Q: What does optB88-vdW//rev-vdW-DF2 give for Rh(100) with adsorbed HF (remark: the same calculation in rev-vdW-DF2 missed its lab check on binding energies)?
A: The adsorption free energy in the harmonic approximation at 200 °C and 10 Pa is 0.65 eV, the adsorption free energy in the harmonic approximation at 300 °C and 10 Pa is 0.83 eV and the adsorption free energy in the harmonic approximation at 400 °C and 10 Pa is 1.00 eV.

Q: What does RPBE//rev-vdW-DF2 give for Al(C2H5)2Cp adsorbed on Al-terminated NiAl(100) (remark: the same calculation in rev-vdW-DF2 missed its lab check on binding energies; an adsorbate's ring lies on the surface, and has nearly left its metal)?
A: The adsorption free energy in the harmonic approximation at 200 °C and 10 Pa is 0.39 eV, the adsorption free energy in the harmonic approximation at 300 °C and 10 Pa is 0.73 eV and the adsorption free energy in the harmonic approximation at 400 °C and 10 Pa is 1.06 eV.

Q: What does rev-vdW-DF2 give for Al(N(CH3)2)2(Me-AMD) adsorbed on the Al/Sc-terminated Al3Sc(111) surface (Me-amd: N,N'-dimethylacetamidinate) (remark: this method missed its lab check on binding energies)?
A: The adsorption free energy in the harmonic approximation at 200 °C and 10 Pa is -0.14 eV and the adsorption free energy in the harmonic approximation at 300 °C and 10 Pa is 0.20 eV.

Task: estimate the r2SCAN+rVV10//rev-vdW-DF2 result for cyclo[CH2CH2CH2CH2CHCH]* on Al/Ru-terminated RuAl(110) (remark: the same calculation in rev-vdW-DF2 missed its lab check on binding energies; the slab's lower magnetic state isn't used).
Answer: adsorption free energy in the harmonic approximation at 200 °C and 10 Pa -0.16 eV, adsorption free energy in the harmonic approximation at 300 °C and 10 Pa 0.10 eV and adsorption free energy in the harmonic approximation at 400 °C and 10 Pa 0.35 eV